{"compound": "scheelite-type ScVO4", "space_group": "I41/a, No. 88", "system": "vanadium-site chromium, 1 out of 4", "method": "HSE06", "remark": "doubtful: it includes the strain energy of another functional's geometry", "substitutional energy [eV]": 3.37}
{"compound": "orthorhombic Hf2SnGeO8", "space_group": "Cmm2, No. 35", "system": "tin-site gallium, 1 out of 4", "method": "r2SCAN+SOC", "substitutional energy [eV]": 1.57}
{"compound": "cubic Ta3Al2C (tantalum aluminum carbide)", "space_group": "P4132, No. 213", "system": "aluminum-site nickel, 1 out of 16", "method": "PBEsol", "remark": "doubtful", "substitutional energy [eV]": -0.62}
{"compound": "orthorhombic Zn2SnSiN4", "space_group": "Pmn21, No. 31", "system": "silicon-site bismuth, 1 out of 4", "method": "MS-B86bl", "remark": "doubtful: it includes the strain energy of another functional's geometry", "substitutional energy [eV]": 6.41}
{"compound": "monoclinic HfZrNb2S8 (hafnium zirconium niobium sulfide)", "space_group": "C2/m, No. 12", "system": "sulfur-site phosphorus (site 1 of 4), 1 out of 16", "method": "SevenNet-0 (machine-learned potential)", "remark": "doubtful: it includes the strain energy of another functional's geometry", "substitutional energy [eV]": 0.75}
{"compound": "monoclinic Ti5Nb3C2N6", "space_group": "Pm, No. 6", "system": "niobium-site antimony (next to 1 C and 5 N), 1 out of 6", "method": "BEEF-vdW", "remark": "doubtful: it includes the strain energy of another functional's geometry", "substitutional energy [eV]": 6.02}
{"compound": "CdZnTe2", "space_group": "R3m", "system": "Al substituting for Zn, 1 in 7", "method": "r2SCAN", "remark": "doubtful", "substitutional energy [eV]": 1.04}
{"compound": "rutile GeO2", "space_group": "P42/mnm, No. 136", "system": "germanium-site magnesium, 1 out of 8", "method": "mBEEF", "remark": "doubtful: it includes the strain energy of another functional's geometry", "substitutional energy [eV]": 1.71}
{"compound": "orthorhombic Ca2Cu4AlGe3 (calcium copper aluminum germanide)", "space_group": "C222, No. 21", "system": "copper-site manganese (site 3 of 3), 1 out of 12", "method": "HSE06", "substitutional energy [eV]": 0.63}
{"compound": "tetragonal CeMo2CSi2", "space_group": "P4/mmm, No. 123", "system": "silicon-site aluminum, 1 out of 8", "method": "HSE06", "substitutional energy [eV]": 0.61}
{"compound": "hexagonal intermetallic WRh3", "space_group": "P63/mmc, No. 194", "system": "rhodium-site cadmium, 1 out of 18", "method": "HSE06", "substitutional energy [eV]": 1.72}
{"compound": "Sc7AlN8", "space_group": "P2/m", "system": "O substituting for N (site 3 of 4), 1 in 16", "method": "PBEsol", "substitutional energy [eV]": -3.20}
{"compound": "orthorhombic Cs2AgVS4 (cesium silver vanadium sulfide)", "space_group": "Fddd, No. 70", "system": "vanadium-site titanium, 1 out of 4", "method": "HSE06", "remark": "doubtful: it includes the strain energy of another functional's geometry", "substitutional energy [eV]": 0.05}
{"compound": "rhombohedral Pt2Te3 (platinum telluride)", "space_group": "R-3m, No. 166", "system": "platinum-site cadmium (next to 3 Pt and 3 Te), 1 out of 16", "method": "HSE06+D3(BJ)", "substitutional energy [eV]": 1.51}
{"compound": "trigonal TiMn2S6 (titanium manganese sulfide)", "space_group": "P-3m1, No. 164", "system": "sulfur-site phosphorus (site 2 of 3), 1 out of 24", "method": "PET-OMat-S (machine-learned potential)", "remark": "doubtful: it includes the strain energy of another functional's geometry", "substitutional energy [eV]": 1.24}
{"compound": "tetragonal intermetallic SrMg5Y4", "space_group": "P4/mmm, No. 123", "system": "yttrium-site hafnium (next to 8 Mg and 6 Y), 1 out of 16", "method": "r2SCAN+SOC", "remark": "doubtful: it includes the strain energy of another functional's geometry", "substitutional energy [eV]": 1.06}
{"compound": "tetragonal ordered Ba0.5Sr1.5Zn", "space_group": "P4mm, No. 99", "system": "strontium-site zirconium (13-fold site), 1 out of 12", "method": "r2SCAN", "substitutional energy [eV]": 1.21}
{"compound": "monoclinic SrTa2V2O11 (strontium tantalum vanadium oxide)", "space_group": "Cm, No. 8", "system": "tantalum-site niobium (site 2 of 2), 1 out of 4", "method": "r2SCAN", "remark": "doubtful", "substitutional energy [eV]": 0.80}
{"compound": "trigonal PdTe2 (palladium telluride)", "space_group": "P-3m1, No. 164", "system": "palladium-site gallium, 1 out of 9", "method": "PET-OMat-S (machine-learned potential)", "substitutional energy [eV]": 0.54}
{"compound": "PoI4", "space_group": "P-1", "system": "Br substituting for I (2-fold site), 1 in 24", "method": "r2SCAN+D4", "remark": "doubtful: it includes the strain energy of another functional's geometry", "substitutional energy [eV]": -0.25}
{"compound": "orthorhombic CdZn3Se2Te2", "space_group": "Pmm2, No. 25", "system": "selenium-site arsenic (next to 4 Zn), 1 out of 8", "method": "PBEsol", "substitutional energy [eV]": 1.75}
{"compound": "Mg2C3", "space_group": "C2/m", "system": "Cd substituting for Mg, 1 in 24", "method": "PBEsol", "substitutional energy [eV]": 2.08}
{"compound": "cubic Cs2SiH6", "space_group": "Fm-3m, No. 225", "system": "silicon-site aluminum, 1 out of 8", "method": "MACE-MPA-0 (machine-learned potential)", "substitutional energy [eV]": 0.54}
{"compound": "Pt3B2", "space_group": "R-3c", "system": "N substituting for B, 1 in 16", "method": "PET-OMAD-S (machine-learned potential)", "substitutional energy [eV]": 3.67}
{"compound": "MgAu5Bi", "space_group": "P4/mmm", "system": "Li substituting for Au (12-fold site), 1 in 20", "method": "PBEsol", "substitutional energy [eV]": -0.62}
{"compound": "trigonal intermetallic ScCoZn", "space_group": "P31m, No. 157", "system": "cobalt-site iridium (next to 6 Sc and 3 Zn), 1 out of 9", "method": "TM", "remark": "doubtful: it includes the strain energy of another functional's geometry", "substitutional energy [eV]": -1.02}
{"compound": "hexagonal ZnTe (zinc telluride)", "space_group": "P6422, No. 181", "system": "zinc-site tantalum, 1 out of 12", "method": "PET-OMat-S (machine-learned potential)", "substitutional energy [eV]": 2.68}
{"compound": "B2 FeSi", "system": "iron-site manganese, 1 out of 16", "method": "r2SCAN+rVV10", "substitutional energy [eV]": -0.32}
{"compound": "Pt6Ga8Ge", "space_group": "R-3", "system": "Fe substituting for Pt, 1 in 12", "method": "PBEsol", "substitutional energy [eV]": 1.03}
{"compound": "Hf3Si2", "space_group": "P4/mbm", "system": "In substituting for Si, 1 in 12", "method": "r2SCAN", "substitutional energy [eV]": 2.23}
{"compound": "15R-SiC", "space_group": "R3m", "system": "Se substituting for Si (site 3 of 5), 1 in 35", "method": "r2SCAN", "substitutional energy [eV]": 6.54}
{"compound": "monoclinic In5GaP4Sb2", "space_group": "Cm, No. 8", "system": "indium-site aluminum (site 2 of 5), 1 out of 15", "method": "PBEsol", "substitutional energy [eV]": -0.50}